| compound | space group | system | functional | remark | result |
|---|---|---|---|---|---|
| wurtzite aluminium nitride | P6_3mc, no. 186 | pair made of a titanium dopant on an aluminum site and a silicon dopant on an aluminum site, charge 0, spin 1, about C1 symmetry, nucleus: Al with 4 N at 1.83 to 1.97 Å, 3.14 Å from the atom with the most spin | HSE06 | - | ²⁷Al nuclear quadrupole coupling constant (NQCC) 6.29 MHz; EFG asymmetry parameter η 0.77; site spin magnetisation (Voronoi-cell integration) 0.006 electrons; net s-electron spin within the atom's projector augmented-wave sphere 0.002 electrons; p contribution to the site's PAW-sphere spin magnetisation 0.002 electrons |
| alpha-aluminum(III) oxide | R-3c, no. 167 | pair made of an yttrium dopant on an aluminum site and a fluorine dopant on an oxygen site, charge 0, spin 1/2, about C1 symmetry, nucleus: Al with 6 O at 1.85 to 1.98 Å, 5.41 Å from the atom with the most spin | HSE06 | this charge is never the stable one | ²⁷Al nuclear quadrupole coupling constant (NQCC) 2.36 MHz; EFG asymmetry parameter η 0.79; site spin magnetisation (Voronoi-cell integration) 0.005 electrons; net s-electron spin within the atom's projector augmented-wave sphere 0.002 electrons; p contribution to the site's PAW-sphere spin magnetisation 0.002 electrons; integrated d spin density inside the atomic PAW sphere 0.001 electrons |